HSE06 (partly with r2SCAN force constants) + T-matrix and Boltzmann transport run on boron nitride (BN) in No. 216, interstitial zinc (Zn_i), defects of charge +2, ignoring scattering from mobile carriers (remark: the same calculation in r2SCAN missed its lab check on dopants that give free carriers; the defect's scattering is probably a little low; rough, as it's largely extrapolated to long waves; from a small supercell, whose images affect the defect strongly) finished: lattice thermal conductivity at room temperature for a defect concentration of 1 × 10²¹ cm⁻³ = 80.5 W/m·K
optB88-vdW//rev-vdW-DF2 run on CHCHCHCHC on Ir(211) (remark: the same calculation in rev-vdW-DF2 missed its lab check) finished: formation energy with CH4(g) and H2(g) as reference states = 3.96 eV
scalar-relativistic LDA run on isolated neutral Ga–Te diatomic system, pair energy minus the sum of the isolated-atom energies, lowest state found (remark: not checked against measurements; the basis may hold a barely bound electron too tightly) finished: pair potential V(r) at r = 0.4 Å = 4604.7 eV
r2SCAN ΔSCF on r2SCAN+rVV10 geometries run on bare amorphous InGaZnO4, Ga atom (bonded to 2 C, and to O of the surface) of intact adsorbed GaEt3, coverage 0.86 per nm² (remark: its lab check passed, but had no case like this; one small patch, and a learned potential made the glass; partly dissociated, with a bond stretched by over 18%; its calibration, in a metal, may not carry over; at best metastable, as a reacted form is lower) finished: Ga 2p3/2 core-electron binding energy (CEBE) from the adsorbate-free substrate's vacuum level on a scale anchored to one measured line = 1122.98 eV
RPBE//r2SCAN+rVV10 run on otherwise H-covered Si(001)-2×1, with one C atom just under the site, reaction SiHCl3(g) → SiHCl2* + Cl* (dissociative adsorption) at the two atoms of one dimer (bare Si and bare Si), 2.36 nm² cell (remark: not checked against measurements) finished: E_ads of the unreacted molecule (negative = bound) = 0.21 eV, energy of the product relative to the separated reactants = -1.61 eV
r2SCAN+rVV10 run on 3-atom Ir cluster on the Ru(0001) surface, lowest-energy structure found, unreacted with the surface (remark: this method missed its lab check) finished: E_b/n relative to isolated adatoms (positive = attractive) = 0.37 eV, energy required to detach a single atom from the cluster onto the bare surface as an isolated adatom = 0.69 eV, energy per metal atom referenced to the bulk phase of the metal = 1.08 eV, per-atom atomisation energy of the adsorbed cluster into gas-phase atoms, leaving the clean slab = 6.50 eV
rev-vdW-DF2 run on surface decomposition of CHOH* to COH* + H* on the Al termination of Al3Ta(110) (remark: this method missed its lab check) finished: intrinsic activation energy of the surface step, from the adsorbed reactant = 1.08 eV
HSE06 ΔSCF on r2SCAN+rVV10 geometries run on a-SiO2 (4.1 OH/nm²), Si atom (in a molecule with no bond to the surface; bonded to 3 O and C) of intact adsorbed SiPh(OMe)3, at a coverage of 0.69/nm² (remark: not checked against measurements; one small patch, and a learned potential made the glass; the surface is metastable, as it has a lower form) finished: core-level Si 2p3/2 binding-energy shift (relative to Si bonded to 3 O and C in gaseous SiPh(OMe)3) = 0.40 eV
RPBE-D3//r2SCAN+rVV10 run on WF6 adsorbed on monolayer WS2 (freestanding), associative (non-dissociative) adsorption at 0.72 nm⁻² (remark: not checked against measurements) finished: adsorption energy E_ads (negative = exothermic) = -0.32 eV
r2SCAN + T-matrix and Boltzmann transport run on cubic BAs in F-43m, Ge on As's site, charge -1, no free-carrier scattering, 1e20 defects/cm³ (remark: this method missed its lab check on dopants that give free carriers; the change in the bonds probably reaches beyond the atoms calculated) finished: average phonon-defect scattering rate at 1.5 THz = 0.0032 ns⁻¹, average phonon-defect scattering rate at 2 THz = 0.0095 ns⁻¹, average phonon-defect scattering rate at 3 THz = 0.060 ns⁻¹, average phonon-defect scattering rate at 4 THz = 0.67 ns⁻¹, average phonon-defect scattering rate at 6 THz = 3.8 ns⁻¹, average phonon-defect scattering rate at 8 THz = 2.9 ns⁻¹
a collision-limit estimate on ωB97M-V//PBE0-D3(BJ) run on gas-phase reaction VCl3(OtBu) → VCl3 + OtBu (remark: not checked against measurements; unsure, as CCSD(T) disagrees) finished: upper-limit estimate of log10(k_∞ / s⁻¹) at T = 200 °C = -15.2, upper-limit estimate of log10(k_∞ / s⁻¹) at T = 300 °C = -9.2, upper-limit estimate of log10(k_∞ / s⁻¹) at T = 400 °C = -5.0
r2SCAN (VASP) run on silver (Ag) in No. 225, substitutional Zr on the Ag site at the (111) intrinsic stacking fault (remark: not checked against measurements) finished: ΔE_seg (site adjacent to the fault plane, nearest position, negative = segregation favored) = 0.032 eV, minimum segregation energy among sites near the fault, negative if attractive = 0.006 eV
RPBE at r2SCAN's lattice run on sinoite (disilicon dinitride oxide), hydrogen–vacancy complex (H_i–V_O), Cs-symmetric defect, net charge +1 (remark: the H fills the vacancy) finished: interatomic distance d_H–Si from the defect H, averaged over 2 adjacent Si atoms = 1.690 angstrom
r2SCAN+rVV10 run on single N atom adsorbed on clean TiN(100) finished: shortest interatomic distance to N at the equilibrium adsorption site (lowest in energy) = 1.40 angstrom, h_ad at the global-minimum site (zero at the clean surface's outermost atom) = 1.11 angstrom, QTAIM (Bader) charge at the minimum-energy site = -0.80 e, absolute value of the Hirshfeld-projected spin moment on the adatom, most stable site = 0.00 Bohr magnetons
r²SCAN run on titanium disilicide (TiSi2) in No. 63, fluorine at the titanium position (F_Ti) (remark: not checked against measurements; a host atom left its site as it relaxed) finished: formation energy relative to the most stable F site in the extreme Ti-rich limit, where a native defect has zero formation energy = 2.93 eV, formation energy relative to the most stable F site in the extreme Si-rich limit, where a native defect has zero formation energy = 0.00 eV, formation energy above that of the most favorable F site, for chemical potentials at the middle of their allowed range = 1.11 eV
LAK on r2SCAN geometries run on amorphous In-Ga-Zn oxide (In:Ga:Zn = 2:1:1), In atom (neighbours O at 2.08, 2.11, 2.20, 2.20 and 2.32 Å; nearest metal Zn at 3.14 Å; 2.27 Å from the defect) at an O vacancy (charge +1; the missing O was bonded to 2 In and 2 Zn; nearest metals Zn at 2.2 Å, In at 2.2 Å, In at 2.3 Å, Zn at 2.5 Å and Zn at 3.5 Å) (remark: a learned potential made the glass; it may ionize in a larger cell; this form is never the stable one in HSE06) finished: local s spin magnetization inside the PAW sphere = 0.029 electrons, spin-up minus spin-down p occupancy of the atom's PAW sphere = 0.022 electrons, atomic d spin population ρ_d within the PAW radius = 0.008 electrons
rev-vdW-DF2 run on Si adatom layer on the (111) face of platinum, surface cell area 1.29 nm² finished: WF at 0.8 per nm² = 5.72 eV, average net Bader charge on each adsorbate at 0.8 nm^-2 = 1.17 e, WF at 2.3 per nm² = 5.37 eV, average net Bader charge on each adsorbate at 2.3 nm^-2 = 1.14 e, WF at 4.7 per nm² = 5.08 eV, average net Bader charge on each adsorbate at 4.7 nm^-2 = 1.10 e
RPBE on r2SCAN geometries run on AlTa2C in No. 194, vacancy-mediated cobalt diffusion, substitutional on the Al site, paired with V_Al (remark: not checked against measurements; a lower path may be missing; activation energies built on it missed their lab check) finished: activation energy for migration within the (001) plane = 0.71 eV, energy of the highest solute–vacancy exchange transition state above the lowest-energy solute–vacancy pair = 0.71 eV
B3LYP-D4/C-PCM run on intermediate in the aqueous oxidation of the Si-Si bond of SiH(OH)-Si on an edge of a ten-atom cage cut from silicon and capped with H, as on a (100) face (a cluster model of silicon) by peracetic acid, 3 further explicit waters, etchant at 1 mol/L, multistep oxidation; at this point: adduct finished: internuclear distance of the scissile Si–Si bond to the leaving group = 2.353 angstrom
scalar-relativistic r2SCAN run on an isolated pair of neutral Zr and In atoms, lowest electronic state found, classical scattering by the repulsive part of the potential, by centre-of-mass energy (remark: not checked against measurements) finished: transport cross section at 100 eV = 5.25 Å², transport cross section at 300 eV = 3.26 Å², transport cross section at 1000 eV = 1.83 Å², transport cross section at 3000 eV = 0.982 Å²
PBE0-D3(BJ) run on gaseous Sn(thd)2, thd: 2,2,6,6-tetramethyl-3,5-heptanedionato finished: permanent dipole moment = 2.90 D, E(HOMO) = -6.52 eV, computed ε_LUMO − ε_HOMO = 5.31 eV, ZPE correction to the electronic energy = 1481.2 kJ/mol, S° at T = 298 K = 834 J/(mol K), harmonic wavenumber of the strongest infrared band = 1568 1/cm
DFT-LDA run on a 3-layer stack of H-MoTe2 in AbA BcB CaC stacking, sites lettered from the bottom, anions in capitals, doped by two symmetric gates, carriers at 300 K, atoms held fixed (remark: not checked against measurements) finished: layer-resolved hole fraction (layer 1 from the bottom, n_h = 3×10¹³ cm⁻²) = 0.17, layer-resolved hole fraction (layer 2 from the bottom, n_h = 3×10¹³ cm⁻²) = 0.43, layer-resolved hole fraction (layer 3 from the bottom, n_h = 3×10¹³ cm⁻²) = 0.40, layer-resolved hole fraction (layer 1 from the bottom, n_h = 1×10¹³ cm⁻²) = 0.11, layer-resolved hole fraction (layer 2 from the bottom, n_h = 1×10¹³ cm⁻²) = 0.46, layer-resolved hole fraction (layer 3 from the bottom, n_h = 1×10¹³ cm⁻²) = 0.43
DD-PBE0 + transition-state theory with r2SCAN prefactors run on V_O in amorphous In-Ga-Zn-O (In:Ga:Zn = 10:1:1 at. ratio), 177-atom model no. 5 (remark: a learned potential made the glass; not checked against measurements) finished: activation energy of the defect diffusion coefficient, charge +2, 100–400 °C = 1.17 eV, log10 of the frequency factor D_0 for diffusion in cm²/s, charge +2, 100–400 °C = -3.1
RPBE run on Al3Ni2 in No. 164, nickel monovacancy (V_Ni) (remark: the same calculation in r2SCAN missed its lab check on diffusion in compounds) finished: in-plane migration energy E_m (⊥ c) = 2.22 eV, Q⊥c (formation plus migration), stoichiometric crystal at 300 °C = 2.92 eV, migration barrier along c = 2.40 eV, E_a of diffusion along [001], formation energy included, stoichiometric material at 300 °C = 3.10 eV
r²SCAN run on polar orthorhombic (Pca21) ZrO2 with Si on 3.12% of the cation sites and uncompensated vacancies on 3.12% of the O sites, stress-free, one quasi-random Zr31SiO62 cell, single domain, axis 1 the long one and 3 along the polarization as counted from fluorite (remark: not checked against measurements) finished: stiffness coefficient C44 = 80 GPa, stiffness coefficient C55 = 73 GPa, stiffness coefficient C66 = 103 GPa
optB88-vdW//rev-vdW-DF2 run on H loss from cyclo[CCHCH2CHCHCHCH2CH]* to the surface, giving cyclo[CCCH2CHCHCHCH2CH]* + H*, on Rh(111) (remark: the same calculation in rev-vdW-DF2 missed its lab check) finished: intrinsic activation energy of the surface step, from the adsorbed reactant = 0.51 eV
scalar-relativistic ωB97M-V run on isolated neutral Ga–Br diatomic system, classical trajectories on the repulsive branch of the lowest potential curve found, at the stated c.m. energy (remark: not checked against measurements) finished: transport cross section at 100 eV = 3.93 Å², transport cross section at 300 eV = 2.44 Å², transport cross section at 1000 eV = 1.37 Å², transport cross section at 3000 eV = 0.709 Å²
r2SCAN ΔSCF on r2SCAN+rVV10 geometries run on clean Si(100)-p(2×2) surface with asymmetric dimers, N atom (in N2, which has no bond to the surface; bonded to N; one of 2 alike) of reacted N2O (split into N2 (with no bond to the surface) and O (on Si)), at a coverage of 0.85/nm² (remark: not checked against measurements; other products may be lower; less sure, as electrons probably drifted into a level that the hole pulls down; a charge-transfer final state, so the main line may lie higher) finished: N 1s CLS vs. N-bonded N in gas-phase N2O = -2.53 eV, core-hole relaxation part of ΔE_B(N 1s) w.r.t. N bound to a neighbouring N in gas-phase N2O = -3.23 eV
rev-vdW-DF2 run on palladium hydride (PdH) in No. 225 (remark: not checked against measurements; counts from a falsely ferromagnetic state of an element; has imaginary modes) finished: formation free energy at 200 °C including harmonic vibrational contributions, with solid Pd and H2 gas at 1 bar as reference states = -0.035 eV per atom, formation free energy at 300 °C including harmonic vibrational contributions, with solid Pd and H2 gas at 1 bar as reference states = -0.025 eV per atom, formation free energy at 400 °C including harmonic vibrational contributions, with solid Pd and H2 gas at 1 bar as reference states = -0.015 eV per atom
optB88-vdW//rev-vdW-DF2 run on Ni(CH3NC(CH3)NCH2)(Me-amd) adsorbed on Ni-terminated δ-Ni2Si(100) (axes b < a < c), Me-amd: N,N'-dimethylacetamidinate (remark: the same calculation in rev-vdW-DF2 missed its lab check) finished: ΔE_f [Ni(s), CH4(g), NH3(g), H2(g) reference] = 6.29 eV
B3LYP-D4/C-PCM run on reaction of SiF3-OPO(OH)2 (phosphosilicate glass model cluster) with HF2⁻ in water to break the Si–O bond, 3 additional explicit H₂O, etchant at 1 mol L⁻¹, associative reaction path (remark: this method missed its lab check) finished: free energy difference at 25 °C between the two points that fix the ωB97M-V barrier (upper minus lower) = 23.7 kJ/mol
r²SCAN run on In-Ga-Zn oxide (amorphous, 2:3:1 metal atomic ratio), In atom (neighbours O at 2.11, 2.14, 2.31, 2.41 and 2.57 Å; nearest metal Zn at 3.01 Å; 1.86 Å from the defect) with the most spin in its sphere at an O vacancy (charge +1; the missing O was bonded to 2 In, 1 Ga and 1 Zn; nearest metals In at 1.9 Å, Zn at 2.2 Å, In at 2.4 Å, Ga at 2.6 Å and Ga at 3.7 Å) (remark: not checked against measurements; a learned potential made the glass; it may ionize in a larger cell; this method's Ga and In couplings were 30 to 70% too small in two measured radicals; the isotropic part lacks core polarization; this form is never the stable one in HSE06) finished: A_iso(¹¹⁵In) = 5878 MHz, ¹¹⁵In HFCC (smallest-magnitude principal component) = 5805 MHz, intermediate-magnitude principal value of the ¹¹⁵In hyperfine tensor = 5807 MHz, ¹¹⁵In hyperfine coupling tensor principal component (largest in magnitude) = 6022 MHz